La2Rh4ZnSn3 in P-4m2 / DFT (r2SCAN) / reflectance (450 nm) 54 % / reflectance (550 nm) 53 % / reflectance (633 nm) 52 % / reflectance (650 nm) 52 %
Mg5Zn4 in P63/mcm / DFT (r2SCAN) / reflectance (450 nm) 86 % / reflectance (550 nm) 86 % / reflectance (633 nm) 87 % / reflectance (650 nm) 87 %
CrNi5Pd2 in I4/mmm / DFT (r2SCAN) / reflectance (450 nm) 64 % / reflectance (550 nm) 69 % / reflectance (633 nm) 71 % / reflectance (650 nm) 71 %
Sc6Cu5In in Cmmm / DFT (r2SCAN) / reflectance (450 nm) 37 % / reflectance (550 nm) 38 % / reflectance (633 nm) 43 % / reflectance (650 nm) 44 %
Ca2PdPt4Ga3 in P-4m2 / DFT (r2SCAN) / reflectance (450 nm) 51 % / reflectance (550 nm) 54 % / reflectance (633 nm) 58 % / reflectance (650 nm) 59 %
EuFe4Al8 in I4/mmm / DFT (r2SCAN) / reflectance (450 nm) 49 % / reflectance (550 nm) 47 % / reflectance (633 nm) 50 % / reflectance (650 nm) 51 %
CaCu6Ga4 in P-6m2 / DFT (r2SCAN) / reflectance (450 nm) 55 % / reflectance (550 nm) 69 % / reflectance (633 nm) 73 % / reflectance (650 nm) 73 %
Zr3CoRu2 in P4/mmm / DFT (r2SCAN) / reflectance (450 nm) 49 % / reflectance (550 nm) 50 % / reflectance (633 nm) 50 % / reflectance (650 nm) 51 %
La2Ag6Ga3 in P-62m / DFT (r2SCAN) / reflectance (450 nm) 55 % / reflectance (550 nm) 60 % / reflectance (633 nm) 69 % / reflectance (650 nm) 69 %
La2Pt3Ga2 in Cmcm / DFT (r2SCAN) / reflectance (450 nm) 46 % / reflectance (550 nm) 41 % / reflectance (633 nm) 50 % / reflectance (650 nm) 50 %
filled skutterudite YbCo4P12 / DFT (r2SCAN) / reflectance (450 nm) 49 % / reflectance (550 nm) 44 % / reflectance (633 nm) 39 % / reflectance (650 nm) 37 %
tantalum monohydride (TaH) in Cccm / DFT (r2SCAN) / reflectance (450 nm) 49 % / reflectance (550 nm) 51 % / reflectance (633 nm) 53 % / reflectance (650 nm) 54 %
copper(I) oxide (Cu2O) in P21/m / DFT (r2SCAN) / reflectance (450 nm) 34 % / reflectance (550 nm) 30 % / reflectance (633 nm) 31 % / reflectance (650 nm) 31 %
Ba3Cu4Si4 in C2/m / DFT (r2SCAN) / reflectance (450 nm) 33 % / reflectance (550 nm) 44 % / reflectance (633 nm) 53 % / reflectance (650 nm) 53 %
YPt4Al3 in R-3m / DFT (r2SCAN) / reflectance (450 nm) 59 % / reflectance (550 nm) 66 % / reflectance (633 nm) 68 % / reflectance (650 nm) 68 %
Ca2AgAu3Al4 in P-4m2 / DFT (r2SCAN) / reflectance (450 nm) 64 % / reflectance (550 nm) 62 % / reflectance (633 nm) 69 % / reflectance (650 nm) 70 %
TaNbMoRh in P4mm / DFT (r2SCAN) / reflectance (450 nm) 58 % / reflectance (550 nm) 64 % / reflectance (633 nm) 63 % / reflectance (650 nm) 62 %
Sr3Au5 in Cmcm / DFT (r2SCAN) / reflectance (450 nm) 44 % / reflectance (550 nm) 49 % / reflectance (633 nm) 44 % / reflectance (650 nm) 45 %
CaMg4Rh2 in P42/mnm / DFT (r2SCAN) / reflectance (450 nm) 58 % / reflectance (550 nm) 63 % / reflectance (633 nm) 65 % / reflectance (650 nm) 65 %
BaCaIrGa in R3m / r2SCAN+rVV10 / reflectance (450 nm) 54 % / reflectance (550 nm) 42 % / reflectance (633 nm) 48 % / reflectance (650 nm) 48 %
Nb3In in P4/mmm / DFT (r2SCAN) / reflectance (450 nm) 52 % / reflectance (550 nm) 61 % / reflectance (633 nm) 58 % / reflectance (650 nm) 58 %
Eu2NiH6 in I4/mmm / DFT (r2SCAN) / reflectance (450 nm) 18 % / reflectance (550 nm) 15 % / reflectance (633 nm) 12 % / reflectance (650 nm) 13 %
SrCaPdSi3 in Fmmm / DFT (r2SCAN) / reflectance (450 nm) 37 % / reflectance (550 nm) 36 % / reflectance (633 nm) 41 % / reflectance (650 nm) 41 %
AgTa2Te4 in Pm / r2SCAN+rVV10 / reflectance (450 nm) 38 % / reflectance (550 nm) 34 % / reflectance (633 nm) 38 % / reflectance (650 nm) 38 %